According to DFT (r2SCAN), Ti11Ge4N18 (C2/m) has a bulk modulus K of 112 GPa.

At the r²SCAN+rVV10 level, Sn₂GeO₆ (No. 14) shows a volumetric mass density of 6.86 g/cm3, an energy relative to competing phases of 42 meV atom⁻¹ and an energy of cohesion of 4.97 eV atom⁻¹.

According to r²SCAN+U, Sc3TaMo4O20 (P-1) (remark: the magnetic order is undecided) has a magnetic moment of 0.07 μB per atom.

At the hybrid DFT (HSE06) level, KBaPtBi (No. 40) shows a calculated direct gap Eg^dir of 0.90 eV and a calculated electronic band gap Eg with SOC included of 0.69 eV.